DFT results

With DFT-r2SCAN, we obtain for a Zn atom (bonded to 4 O at 1.96 to 2.06 Å) in amorphous In-Ga-Zn-O (In:Ga:Zn = 2:2:1) (defect-free, quenched sample 2) (remark: such values missed their lab check; a learned potential made the glass) a nuclear quadrupole coupling constant C_Q of ⁶⁷Zn of 13.0 MHz and a quadrupole asymmetry parameter η of 0.61.
With DFT-r2SCAN, we obtain for a Zn atom (neighbours O at 2.00, 2.02 and 2.03 Å; H at 1.64 Å; nearest metal Zn at 3.08 Å; 1.64 Å from the defect) at interstitial H (charge -1; as H on metal; nearest metals Zn at 1.6 Å, Zn at 1.8 Å, In at 2.9 Å, Zn at 3.0 Å and In at 3.3 Å) in amorphous In-Ga-Zn-O (In:Ga:Zn = 1:1:4) (remark: such values missed their lab check; a learned potential made the glass; usually not the lowest form at this charge) a nuclear quadrupole coupling constant C_Q of ⁶⁷Zn of 9.2 MHz and a quadrupole asymmetry parameter η of 0.75.
With HSE06 on r2SCAN geometries, we obtain for a Zn atom (with a share of the trapped electrons; neighbours O at 1.95, 2.01 and 2.03 Å; nearest metal In at 2.53 Å; 1.66 Å from the defect) at an O vacancy (charge 0; the missing O was bonded to 2 In and 2 Zn; nearest metals Zn at 1.7 Å, In at 2.2 Å, In at 2.6 Å, Zn at 3.0 Å and Ga at 3.1 Å) in amorphous In-Ga-Zn-O (In:Ga:Zn = 1:1:2) (remark: such values missed their lab check; a learned potential made the glass; the sign means little, as η is near 1) a nuclear quadrupole coupling constant C_Q of ⁶⁷Zn of 10.7 MHz and a quadrupole asymmetry parameter η of 0.79.
With DFT-r2SCAN, we obtain for a Zn atom (bonded to 4 O; 3.61 Å from the defect) at interstitial H (charge -1; as H on metal; nearest metals Zn at 1.6 Å, Zn at 1.8 Å, Zn at 1.9 Å, Zn at 3.3 Å and Zn at 3.4 Å) in Ga-Zn-O in the amorphous phase (Ga:Zn at. ratio 1:5) (remark: such values missed their lab check; a learned potential made the glass; usually not the lowest form at this charge) a nuclear quadrupole coupling constant C_Q of ⁶⁷Zn of 16.2 MHz and a quadrupole asymmetry parameter η of 0.24.
With HSE06 on r2SCAN geometries, we obtain for a Zn atom (bonded to 4 O at 1.90 to 2.11 Å) (the higher in coupling of 2 such) in amorphous InGaZnO4 (cooled at 270 K/ps) (defect-free, quenched sample 2) (remark: such values missed their lab check; a learned potential made the glass) a nuclear quadrupole coupling constant C_Q of ⁶⁷Zn of 39.8 MHz.
Calculations on a Zn atom (neighbours O at 1.91, 1.92, 1.98 and 2.31 Å; nearest metal Ga at 2.78 Å; 2.52 Å from the defect) at an O vacancy (charge +2; the missing O was bonded to 1 Ga and 2 Zn; nearest metals Zn at 2.5 Å, Zn at 2.5 Å, Ga at 2.9 Å, Ga at 3.1 Å and Ga at 3.4 Å) in amorphous Ga-Zn oxide (Ga:Zn = 1:2) with HSE06 on r2SCAN geometries (remark: such values missed their lab check; a learned potential made the glass; includes a lasting rearrangement of the glass) yield a nuclear quadrupole coupling constant C_Q of ⁶⁷Zn of 54.3 MHz and a quadrupole asymmetry parameter η of 0.22.
Calculations on a Zn atom (bonded to 5 O; 3.44 Å from the defect) at an O vacancy holding one H (charge -1; as H on metal; the missing O was bonded to 3 Ga; nearest metals Ga at 1.6 Å, Ga at 1.8 Å, Ga at 2.1 Å, Ga at 3.4 Å and Ga at 3.6 Å) in amorphous In-Ga-Zn-O (In:Ga:Zn = 1:3:2) with LAK on r2SCAN geometries (remark: such values missed their lab check; a learned potential made the glass; metals trap two of the electrons, and in HSE06 such forms are almost never as stable as charge +1) yield a nuclear quadrupole coupling constant C_Q of ⁶⁷Zn of -19.0 MHz.
Calculations on a Zn atom (bonded to 5 O at 1.96 to 2.29 Å) in In-Zn-O in the amorphous phase (In:Zn at. ratio 1:3) (defect-free, quenched sample 2) with HSE06 on r2SCAN geometries (remark: such values missed their lab check; a learned potential made the glass) yield a nuclear quadrupole coupling constant C_Q of ⁶⁷Zn of -17.8 MHz.
With DFT-r2SCAN, we obtain for a Zn atom (bonded to 4 O; 3.64 Å from the defect) at an O vacancy (charge +2; the missing O was bonded to 1 In, 1 Ga and 1 Zn; nearest metals Zn at 2.1 Å, Ga at 2.7 Å, In at 2.9 Å, Zn at 3.4 Å and Ga at 3.5 Å) in amorphous In-Ga-Zn-O (In:Ga:Zn = 1:2:1) (remark: such values missed their lab check; a learned potential made the glass; includes a lasting rearrangement of the glass) a nuclear quadrupole coupling constant C_Q of ⁶⁷Zn of 19.6 MHz and a quadrupole asymmetry parameter η of 0.70.
Calculations on a Zn atom (bonded to 5 O; to 4 O without the defect; 3.76 Å from the defect) at interstitial H (charge -1; as H on metal; nearest metals Ga at 1.6 Å, Zn at 1.9 Å, Zn at 2.6 Å, Ga at 2.7 Å and Ga at 3.1 Å) in amorphous In-Ga-Zn-O (In:Ga:Zn = 1:3:6) with HSE06 on r2SCAN geometries (remark: such values missed their lab check; a learned potential made the glass; usually not the lowest form at this charge) yield a nuclear quadrupole coupling constant C_Q of ⁶⁷Zn of 23.9 MHz.
Calculations on a Zn atom (bonded to 4 O at 1.94 to 2.11 Å) in amorphous In-Ga-Zn-O (In:Ga:Zn = 2:1:2) (defect-free, quenched sample 3) with DFT-r2SCAN (remark: such values missed their lab check; a learned potential made the glass) yield a nuclear quadrupole coupling constant C_Q of ⁶⁷Zn of -22.7 MHz and a quadrupole asymmetry parameter η of 0.66.
With LAK on r2SCAN geometries, we obtain for a Zn atom (bonded to 4 O; 3.75 Å from the defect) at interstitial H (charge -1; as H on metal; nearest metals Zn at 1.6 Å, In at 2.1 Å, Zn at 2.6 Å, Zn at 3.2 Å and Zn at 3.2 Å) in In-Zn-O in the amorphous phase (In:Zn at. ratio 1:5) (remark: such values missed their lab check; a learned potential made the glass; usually not the lowest form at this charge) a nuclear quadrupole coupling constant C_Q of ⁶⁷Zn of 25.7 MHz.
Calculations on a Zn atom (bonded to 5 O at 1.96 to 2.31 Å) in amorphous In-Ga-Zn-O (In:Ga:Zn = 2:1:1) (defect-free, quenched sample 7) with DFT-r2SCAN (remark: such values missed their lab check; a learned potential made the glass) yield a nuclear quadrupole coupling constant C_Q of ⁶⁷Zn of -21.5 MHz and a quadrupole asymmetry parameter η of 0.57.
With r2SCAN with semicore states, we obtain for a Zn atom (bonded to 4 O at 1.88 to 2.10 Å) in Ga-Zn-O in the amorphous phase (Ga:Zn at. ratio 1:1) (defect-free, quenched sample 1) (remark: such values missed their lab check; a learned potential made the glass) a nuclear quadrupole coupling constant C_Q of ⁶⁷Zn of -25.1 MHz.
With HSE06 on r2SCAN geometries, we obtain for a Zn atom (bonded to 4 O; to 5 O without the defect; 3.80 Å from the defect) at an O vacancy holding one H (charge +1; as H on metal; the missing O was bonded to 3 Ga; nearest metals Ga at 1.8 Å, Ga at 2.0 Å, Ga at 2.0 Å, Zn at 3.2 Å and Ga at 3.4 Å) in amorphous Ga-Zn oxide (Ga:Zn = 5:1) (remark: such values missed their lab check; a learned potential made the glass; includes a lasting rearrangement of the glass) a nuclear quadrupole coupling constant C_Q of ⁶⁷Zn of 24.0 MHz.